DFT results

dissociation of adsorbed CH2CHC(CCH)CHC into adsorbed CHCHC(CCH)CHC and H on Ru(10-15); harmonic transition-state theory on optB88-vdW//rev-vdW-DF2 (remark: the same calculation in rev-vdW-DF2 missed its lab check on barriers); log10 of the forward rate constant in s⁻¹ (200 °C): 7.5; log10 of the forward rate constant in s⁻¹ (300 °C): 8.4; log10 of the forward rate constant in s⁻¹ (400 °C): 9.1; log10 of the backward rate constant in s⁻¹ (300 °C, per site at unit coverages): 7.2
amorphous In-Ga oxide (In:Ga = 1:1), Ga atom (bonded to 4 O at 1.81 to 1.88 Å), defect-free, quenched sample 3; LAK on r2SCAN geometries (remark: such values missed their lab check; a learned potential made the glass); quadrupole coupling C_Q of ⁷¹Ga: 10.1 MHz
Kr + Pt system (two neutral atoms in free space), lowest-energy state found, separate α and β spatial orbitals; scalar-relativistic r2SCAN; net number of unpaired spins (0.8 Å apart): 0.00; net number of unpaired spins (0.9 Å apart): 0.00; net number of unpaired spins (1 Å apart): 0.00; net number of unpaired spins (1.1 Å apart): 0.00; net number of unpaired spins (1.2 Å apart): 0.00; net number of unpaired spins (1.3 Å apart): 0.00
h-boron nitride in P63/mmc, hexagonal, Mn_{B}, μi = μi(pure element) for every species; HSE06 (remark: a hybrid suits this metal reservoir poorly; not checked against measurements); formation energy with Fermi level in mid gap: 5.12 eV; most stable charge with Fermi level in mid gap: 0.00 e; formation energy with Fermi level at valence band top (charge +1): 3.31 eV; formation energy with Fermi level at valence band top (charge 0): 5.12 eV; formation energy with Fermi level at valence band top (charge -1): 8.43 eV
InGaZnO4 (R3m) with H on 6.25% of the O sites (3.1×10²¹ cm⁻³), crystal with Ga and Zn in separate layers, periodic array of neutral dopants, site beside 1 Ga and 3 Zn, at the undoped r2SCAN lattice, no spin-orbit coupling; LAK on r2SCAN geometries (remark: not checked against measurements); shift on doping of the lowest level into which the valence band edge splits: -0.306 eV; spectral weight of the lowest level into which the valence band edge splits: 57 %; shift on doping of the second-lowest level into which the valence band edge splits: 5.810 eV; spectral weight of the second-lowest level into which the valence band edge splits: 8 %
wet chemical oxidation of the In-Sb bond in InSb (cluster model InCl2(H2O)-SbH2) by aqueous Br2, concerted oxidation with 3 additional explicit waters, etchant concentration 1 mol L⁻¹; LC-ωPBE-D3(BJ)/SMD//B3LYP-D4 (remark: this method missed its lab check; rough, as its top isn't a saddle; B3LYP-D4 and ωB97M-V disagree, so the saddle may be misplaced; the metal has fewer neighbors than in many solids, so may react far more easily than its film; the metal may hold too few waters; ωB97M-V's barriers on metals are below measured ones); Gibbs energy barrier at 25 °C (largest rise from the reactants or any minimum reached first): 46.6 kJ/mol; log10 of the Eyring rate per bond in s⁻¹ (25 °C, 1 mol/L of etchant): 4.6
single oxygen vacancy flanked by 2 N that substitute for 2 O, near the interface of amorphous HfO2 on amorphous InGa3Zn2O8, 0.2 angstroms inside the HfO2 (amorphous) from interface 1; HSE06 (remark: one site in one model); net spin moment (charge state +2): 0.00 μB
native oxide of molybdenum, modeled as amorphous MoO3 with 4.1 OH per nm², reaction SiMe2(NMe2)2 → SiC6H18N2(H)* (in which the surface's O-H bond parts, with what it took from the surface in brackets; SiMe2(NMe2)2 = bis(dimethylamino)dimethylsilane), cell footprint 1.46 nm², gas pressure set to 10 Pa; transition-state theory on optB88-vdW//r2SCAN+rVV10 (remark: r2SCAN+rVV10 missed its lab check on sticking probabilities; an electron probably moves on adsorption; no saddle was found; one patch of a glass that a learned potential made; the adsorbed molecule is an ion; the product can fall back, so it assumes a further step that takes 1 s); log10 of the net rate per site in s⁻¹, ignoring competing reactions (150 °C): 4.3; log10 of the net rate per site in s⁻¹, ignoring competing reactions (250 °C): 1.3; log10 of the net rate per site in s⁻¹, ignoring competing reactions (350 °C): -1.2; log10 of the net rate per site in s⁻¹, ignoring competing reactions (450 °C): -3.1
single iridium atom adsorbed on the silicon-terminated (011) face of IrSi in the MnP structure, ideal bulk truncation, energetically most favorable termination; r2SCAN (remark: not checked against measurements; the perfect crystal would probably distort at 0 K; a lower path may exist; uses lower magnetic states in which it wasn't relaxed; the crystal distorts easily, so it may depend on the cell); Vineyard attempt frequency (along [100]): 46 THz; magnitude of the saddle's imaginary frequency (along [100]): 4.3 THz
C40 tantalum disilicide; rev-vdW-DF2; formation energy: -0.44 eV per atom [expt.: formation enthalpy -28.5 kcal/mol (hexagonal, 298 K)]
gas-phase dissociation SiF2(OMe) → SiF2 + OCH3; PBE0-D3(BJ)//ωB97X-D3(BJ) (remark: not checked against measurements); bond dissociation energy at 0 K: 2.83 eV
HBr_ads → Br_ads + H_ads on tetragonal-phase MoSi2(112), Si-terminated; optB88-vdW//rev-vdW-DF2 (remark: the same calculation in rev-vdW-DF2 missed its lab check); activation barrier from the adsorbed reactant: 0.04 eV; energy of the transition state relative to the gas-phase reactant: -0.30 eV
fluorinated bixbyite In2O3(111), F areal density 3.4 × 10¹⁴ cm⁻², reaction In(C2H5)* + F* + C2H6(g) → In(C2H5)2* + HF(g) at a top In atom (originally bonded to 3 O and 3 F), 1.78 nm² supercell; r2SCAN+rVV10 (remark: not checked against measurements; a state may be metastable); reaction energy of the ligand's uptake: 3.49 eV
cubic ruthenium aluminide (RuAl) in Pm-3m, cubic, molybdenum atoms randomly occupying aluminum lattice sites, Al-site fraction 12%, overall site fraction 6.1/100; PBEsol; shortest distance from Mo to the nearest Mo: 3.06 Å; shortest distance from Mo to the nearest Al: 2.90 Å; shortest distance from Mo to the nearest Ru: 2.49 Å; shortest distance from Al to the nearest Al: 2.91 Å; shortest distance from Al to the nearest Ru: 2.54 Å; shortest distance from Ru to the nearest Ru: 2.94 Å
dissociative ionization of gas-phase GeFCl3 by electron impact to give GeFCl2⁺ + Cl + 2e⁻; B2GP-PLYP-D3(BJ)//ωB97X-D3(BJ) (remark: not checked against measurements); thermochemical threshold energy at 0 K: 12.69 eV
methylated amorphous SiO2 (a model of SiOCH), with 2.8 Si-CH3 and 1.4 OH per nm², carrying the product of O-H* + Ru(EtCp)(dmpd) → O-Ru(EtCp)* + Hdmpd, reaction Ru(EtCp)* + H2 → RuH* + EtCpH, cell footprint 1.45 nm², gas pressure set to 10 Pa; transition-state theory on HSE06-D3(BJ)//r2SCAN+rVV10 (remark: not checked against measurements; a structure isn't fully relaxed; from a constrained structure, not a true saddle; one patch of a glass that a learned potential made; the precursor's own reaction is doubtful; the slab may have a lower form; with estimated vibrations); log10 of the net rate per site in s⁻¹, ignoring competing reactions (150 °C): -36.6; log10 of the net rate per site in s⁻¹, ignoring competing reactions (250 °C): -28.1; log10 of the net rate per site in s⁻¹, ignoring competing reactions (350 °C): -22.4; log10 of the net rate per site in s⁻¹, ignoring competing reactions (450 °C): -18.3
diffusion of the Al self-interstitial along the (211) twin boundary in θ-CuAl2; RPBE (remark: not checked against measurements; the defect's lowest form includes an antisite, and might come apart; may depend on the cell's width); migration barrier (along [01-1]): 0.97 eV; migration barrier (in the plane, perpendicular to [01-1]): 0.97 eV; migration barrier in the easiest direction minus the bulk's: 0.25 eV; migration barrier in the easiest direction minus the bulk's, plus the segregation energy: -0.34 eV
amorphous oxide of Ga and Zn in the atomic ratio 1:1, Ga atom (neighbours O at 1.81, 1.83, 1.86 and 1.98 Å; nearest metal Zn at 2.98 Å; 2.7 Å from the defect) at interstitial H (charge +1; as a hydroxyl; nearest metals Zn at 2.4 Å, Zn at 2.4 Å, Zn at 2.5 Å, Ga at 2.6 Å and Ga at 2.7 Å); LAK ΔSCF on r2SCAN geometries (remark: not checked against measurements; a learned potential made the glass; includes a lasting rearrangement of the glass; without the cell's charged background, about 0.2 eV higher per unit of positive charge); core-level Ga 2p binding-energy shift (relative to its element's mean in the defect-free film): 0.16 eV
cubic nickel monoaluminide (NiAl) in Pm-3m, cubic, vacancy-mediated migration of Sn, substitutional on the Al site, paired with an Al vacancy, chemical potentials limited by the elemental phases or spontaneous vacancy formation, competing compounds neglected; r2SCAN (remark: this method missed its lab check; an upper bound; diffusion in real samples may be far faster); activation energy of diffusion with equilibrium vacancies (Ni-rich): 2.75 eV; activation energy of diffusion with equilibrium vacancies (Al-rich): 3.80 eV
the reaction WHBr* → WH* + Br* on W(110); r2SCAN+rVV10//rev-vdW-DF2 (remark: the same calculation in rev-vdW-DF2 missed its lab check); activation barrier from the adsorbed reactant: 0.42 eV
wurtzite ZnO with 8.33% Mg on the cation sublattice, zero external stress, random alloy modelled by one Zn44Mg4O48 SQS, no domain walls; PBEsol (remark: not checked against measurements); piezoelectric constant e33: 1.27 C/m²; piezoelectric constant e31: -0.64 C/m²; piezoelectric constant e15: -0.49 C/m²; piezoelectric constant e31,f of a clamped film: -1.29 C/m²
the gas-phase dissociative ionization e⁻ + SbH2Br → SbH2⁺ + Br + 2 e⁻; CCSD(T)//ωB97X-D3(BJ) (remark: not checked against measurements); thermochemical threshold energy at 0 K: 11.23 eV
gas-phase ion-pair formation e⁻ + AlH(NMe3) → AlH⁻ + NMe3⁺ + e⁻; r2SCAN-D4//ωB97X-D3(BJ) (remark: not checked against measurements); thermochemical threshold energy at 0 K: 7.83 eV
Co3/Ir(111), lowest-energy structure found, unreacted with the surface; r2SCAN+rVV10 (remark: this method missed its lab check; the reference is hcp Co, though this method puts fcc lower); energy per atom relative to the bulk metal: 0.59 eV
amorphous In-Ga-Zn oxide (In:Ga:Zn = 1:2:1), O atom (bonded to 1 In, 2 Ga and 1 Zn; to 1 In and 2 Ga without the defect; 3.80 Å from the defect) at an O vacancy holding two H (charge +2; as one H on metal and a hydroxyl; the missing O was bonded to 1 In, 2 Ga and 1 Zn; nearest metals Zn at 1.8 Å, In at 2.0 Å, Ga at 2.4 Å, Ga at 2.8 Å and Ga at 3.2 Å); r2SCAN (remark: such values missed their lab check; a learned potential made the glass; includes a lasting rearrangement of the glass); quadrupole coupling C_Q of ¹⁷O: 4.33 MHz; field-gradient asymmetry η: 0.35
gas-phase dissociative ionization e⁻ + TiCpBr → TiCp⁺ + Br + 2 e⁻; B2GP-PLYP-D3(BJ)//ωB97X-D3(BJ) (remark: not checked against measurements); thermochemical threshold energy at 0 K: 10.42 eV
Na + Bi system (two neutral atoms in free space), lowest-energy state found, μ > 0 for Bi(δ+) polarity; scalar-relativistic r2SCAN; dipole moment (2 Å apart): -5.15 D; dipole moment (2.2 Å apart): -4.67 D; dipole moment (2.4 Å apart): -5.29 D; dipole moment (2.6 Å apart): -5.76 D
the gas-phase reaction MoCl4(NMe2) → MoCl4 + NMe2; PBE0-D3(BJ) (remark: not checked against measurements); bond dissociation enthalpy at 298 K: 165.8 kJ/mol; reaction entropy at 298 K and 1 bar: 167 J/(mol K)
beta-Ga2O3 in C2/m, Rh on Ga's site, in its lowest form at each charge; DD-r2SCAN (remark: the supercell may bias an open shell's anisotropy; not checked against measurements); lowest principal value of the elastic dipole (positive if it expands the crystal) (charge +2, Fermi level at the valence band top): 0.6 eV; middle principal value of the elastic dipole (positive if it expands the crystal) (charge +2, Fermi level at the valence band top): 3.1 eV; highest principal value of the elastic dipole (positive if it expands the crystal) (charge +2, Fermi level at the valence band top): 4.7 eV
amorphous oxide of In and Zn in the atomic ratio 5:1, O atom (bonded to 2 In and 1 Zn; to 3 In and 1 Zn without the defect; 2.20 Å from the defect) at interstitial H (charge -1; as a hydroxyl; nearest metals Zn at 2.4 Å, Zn at 2.5 Å, In at 2.7 Å, In at 2.7 Å and In at 3.5 Å); LAK on r2SCAN geometries (remark: such values missed their lab check; a learned potential made the glass; it may ionize in a larger cell; metals trap two of the electrons, and in HSE06 such forms are almost never as stable as charge +1; includes a lasting rearrangement of the glass); quadrupole coupling C_Q of ¹⁷O: -3.50 MHz
clean (111) surface of platinum, dicarbonyl(methylcyclopentadienyl)(nitrosyl)molybdenum adsorbed, surface cell area 1.07 nm²; r2SCAN+rVV10 (remark: its electronic state is in doubt); shortest distance from the molecule's C to the surface's Pt: 1.97 Å; shortest distance from the molecule's Mo to the surface's Pt: 2.92 Å; elongation of the molecule's most stretched Mo-C bond on adsorption: 9 %; net Bader charge of the adsorbed molecule: 0.29 e
the gas-phase dissociation TaCl4(OEt)⁻ → TaCl3(OEt)⁻ + Cl; ωB97M-V//ωB97X-D3(BJ) (remark: not checked against measurements; far from the other functionals; spin-contaminated); dissociation energy at 0 K: 4.46 eV